- (101) surface of α-cristobalite SiO2 with 4.9 Q³ silanols/nm², band of the O-H stretch of hydrogen-bonded OH bonded to Si (one mode per cell) at the reacting site before the step Hf-O-H* + Ti(OMe)4 → Hf-O-Ti(OMe)3* + MeOH (earlier: HfCl4 binds at O-H and loses Cl as HCl, then H2O replaces the grafted group's Cl with OH, releasing HCl (three times)), 1.6 nm² supercell: r²SCAN+rVV10 (remark: not checked against measurements) out-of-plane IR intensity per cell 250 km/mol